Computed values

* Y2PoO2 in I4/mmm: r²SCAN shifted to the HSE06 gap ordinary-ray index of refraction at a wavelength of 589 nm 3.25, c-axis refractive index at 589 nm 2.60
* CdLi3Na3Cl8 in R-3m: r²SCAN shifted to the HSE06 gap ordinary-ray index of refraction at a wavelength of 589 nm 1.70, c-axis refractive index at 589 nm 1.69
* Cs2MgTiS4 in Fddd: r²SCAN+rVV10 shifted to the HSE06 gap na(589 nm) 2.16, refractive index nb at 589 nm 2.06, c-axis refractive index at 589 nm 2.03
* Li2SnS3 in C2/c: r²SCAN shifted to the HSE06 gap n(589 nm, E ⊥ ab) 2.60, refractive index nb at 589 nm 2.66, na(589 nm) 2.66
* CsLiB2Br8 in R-3: r²SCAN+rVV10 shifted to the HSE06 gap ordinary-ray index of refraction at a wavelength of 589 nm 1.86, c-axis refractive index at 589 nm 1.85
* demicheleite-(Cl) (BiSCl): r²SCAN shifted to the HSE06 gap+SOC na(589 nm) 2.90, refractive index nb at 589 nm 3.31, c-axis refractive index at 589 nm 3.15
* WIn2O6 in P2/c: r²SCAN shifted to the HSE06 gap n at 589 nm along the indicatrix axis 25° from the crystallographic c axis 2.15, refractive index nb at 589 nm 2.22, refractive index at 589 nm for light polarized at 18° to a 2.26
* Ag3IBr2 in Imm2: r²SCAN+rVV10 shifted to the HSE06 gap na(589 nm) 2.18, refractive index nb at 589 nm 2.17, c-axis refractive index at 589 nm 2.15 [measured: Ag3IBr2 (rock-salt, Fm-3m): refractive index 2.32 (at 546 nm), refractive index 2.299 (at 589 nm)]
* C14H10N4O3 in P-1: r²SCAN+rVV10 shifted to the HSE06 gap refractive index at 589 nm for light polarized at 50° to b 1.54, n at 589 nm along the indicatrix axis 42° from the crystallographic c axis 2.39, refractive index at 589 nm for light polarized at 45° to a 3.13
* Ba5B3O9F in Pnma: r²SCAN shifted to the HSE06 gap na(589 nm) 1.74, refractive index nb at 589 nm 1.74, c-axis refractive index at 589 nm 1.75
* BiKGeS3 in P2_1/m: r²SCAN shifted to the HSE06 gap+SOC n at 589 nm along the indicatrix axis 36° from the crystallographic c axis 2.89, refractive index at 589 nm for light polarized at 53° to a 3.45, refractive index nb at 589 nm 4.44
* SnCa4S5 in I4/mmm: r²SCAN shifted to the HSE06 gap ordinary-ray index of refraction at a wavelength of 589 nm 3.08, c-axis refractive index at 589 nm 2.62
* Na2ZnSn2S6 in Fdd2: r²SCAN+rVV10 shifted to the HSE06 gap na(589 nm) 2.33, refractive index nb at 589 nm 2.30, c-axis refractive index at 589 nm 2.29
* PuCuNaS3 in Cmcm: r²SCAN shifted to the HSE06 gap na(589 nm) 3.47, refractive index nb at 589 nm 2.58, c-axis refractive index at 589 nm 3.37
* LiTl2CuTe2 in Ibam: r²SCAN+rVV10 shifted to the HSE06 gap na(589 nm) 4.38, refractive index nb at 589 nm 4.13, c-axis refractive index at 589 nm 4.65
* TaY2NaO6 in R3: r²SCAN shifted to the HSE06 gap ordinary-ray index of refraction at a wavelength of 589 nm 1.94, c-axis refractive index at 589 nm 1.91
* Au2SrBr8 in I422: r²SCAN+rVV10 shifted to the HSE06 gap ordinary-ray index of refraction at a wavelength of 589 nm 2.47, c-axis refractive index at 589 nm 3.87
* V2Br3Cl3 in P1: r²SCAN+U+rVV10 shifted to the HSE06 gap refractive index at 589 nm for light polarized at 30° to b 2.01, refractive index at 589 nm for light polarized at 60° to b 2.05, refractive index at 589 nm for light polarized at 30° to a 2.25
* WNaKS4 in P2_1/m: r²SCAN+rVV10 shifted to the HSE06 gap n at 589 nm along the indicatrix axis 5° from the crystallographic c axis 2.44, n(589 nm) nearly ⊥ bc 2.46, refractive index nb at 589 nm 2.51
* BaSrCd2F8 in I-4: r²SCAN shifted to the HSE06 gap ordinary-ray index of refraction at a wavelength of 589 nm 1.54, c-axis refractive index at 589 nm 1.53
* Ba2MoO5 in Pna21: r²SCAN shifted to the HSE06 gap na(589 nm) 2.16, refractive index nb at 589 nm 2.21, c-axis refractive index at 589 nm 2.20
* Cd4OS3 in Pmn21: r²SCAN shifted to the HSE06 gap na(589 nm) 2.48, refractive index nb at 589 nm 2.52, c-axis refractive index at 589 nm 2.57
* ZnRuN5H13O2Cl4 in Cmc2_1: r²SCAN+rVV10 shifted to the HSE06 gap na(589 nm) 1.71, refractive index nb at 589 nm 1.92, c-axis refractive index at 589 nm 1.87
* LaPr2SmO4Se3 in Amm2: r²SCAN shifted to the HSE06 gap na(589 nm) 4.03, refractive index nb at 589 nm 2.40, c-axis refractive index at 589 nm 2.30
* C10H8O4N6 in P-1: r²SCAN+rVV10 shifted to the HSE06 gap refractive index at 589 nm for light polarized at 52° to b 1.57, n at 589 nm along the indicatrix axis 23° from the crystallographic c axis 1.81, refractive index at 589 nm for light polarized at 39° to b 2.27
* Cu3Tm2CsSe5 in Cmcm: r²SCAN shifted to the HSE06 gap na(589 nm) 2.94, refractive index nb at 589 nm 2.95, c-axis refractive index at 589 nm 3.13
* SnNiNa2F8 in Cmmm: r²SCAN+U shifted to the HSE06 gap na(589 nm) 1.44, refractive index nb at 589 nm 1.41, c-axis refractive index at 589 nm 1.45
* Al2GaCsCl8 in R-3: r²SCAN+rVV10 shifted to the HSE06 gap ordinary-ray index of refraction at a wavelength of 589 nm 1.75, c-axis refractive index at 589 nm 1.74
* IrSb2 in P2_1/c: r²SCAN shifted to the HSE06 gap refractive index nb at 589 nm 4.66, index of refraction for 589 nm light polarized perpendicular to the bc-plane 4.93, c-axis refractive index at 589 nm 4.86
* RhSBr in C2/m: r²SCAN+rVV10 shifted to the HSE06 gap n(589 nm) nearly ⊥ bc 3.13, n at 589 nm along the indicatrix axis 4° from the crystallographic c axis 3.67, refractive index nb at 589 nm 3.80
* AmRb4F10 in C2/m: r²SCAN shifted to the HSE06 gap refractive index at 589 nm for light polarized at 8° to a 1.56, refractive index approximately perpendicular to (001) at a wavelength of 589 nm 1.57, refractive index nb at 589 nm 1.65
* Pu3PaK4O12 in I4/mmm: r²SCAN shifted to the HSE06 gap ordinary-ray index of refraction at a wavelength of 589 nm 2.16, c-axis refractive index at 589 nm 2.37